| Compound | Case | Functional | Remark | Result |
|---|---|---|---|---|
| Zr-doped SrTiO3 perovskite (5 Zr replacing Ti per 8 f.u.) | one quasi-random cell, stress-free, space group P1, pseudocubic axes a ≤ b ≤ c | PBEsol on r2SCAN+rVV10 geometries | not checked against measurements | ⟨Z*_aa⟩ of Zr 6.07 e; mean Born effective charge Z*_bb of Zr 6.07 e; average dynamical effective charge of zirconium in the c direction 6.27 e; ⟨Z*_aa⟩ of O -2.84 e; mean Born effective charge Z*_bb of O -2.85 e; average dynamical effective charge of oxygen in the c direction -2.93 e |
| anatase-based superlattice with TiO2 and ZrO2 layers parallel to the (001) plane | 1 and 1 cation planes in turn, stress-free, space group C2, the ideal anatase cell's axes a ≤ b | PBEsol on r2SCAN+rVV10 geometries | not checked against measurements | ⟨Z*_aa⟩ of Zr 5.34 e; mean Born effective charge Z*_bb of Zr 5.34 e; average dynamical effective charge of zirconium in the c direction 5.36 e; ⟨Z*_aa⟩ of Ti 6.07 e; mean Born effective charge Z*_bb of Ti 6.07 e; average dynamical effective charge of titanium in the c direction 5.26 e |